tetragonal Tl2SeI2Br4 (#87)
functional: r2SCAN+rVV10
formation energy from the elements: -0.47 eV per atom

rhombohedral Cu3Na3P2 (#166)
functional: DFT-PBEsol
formation energy from the elements: -0.30 eV per atom

tetragonal Na5As2H (#109)
functional: DFT-r2SCAN
formation energy from the elements: -0.47 eV per atom

Na2LiBiO4 (P2/m)
functional: DFT-PBEsol
formation energy from the elements: -1.45 eV per atom

monoclinic SnICl (#11)
functional: rev-vdW-DF2
formation energy from the elements: -0.85 eV per atom

hexagonal AgScGe (#186)
functional: BEEF-vdW
formation energy from the elements: -0.43 eV per atom

rhombohedral Pb2Li2Te3 (#166)
functional: r2SCAN+rVV10
formation energy from the elements: -0.76 eV per atom

tetragonal SnInNa2 (#123)
functional: r2SCAN+rVV10
formation energy from the elements: -0.19 eV per atom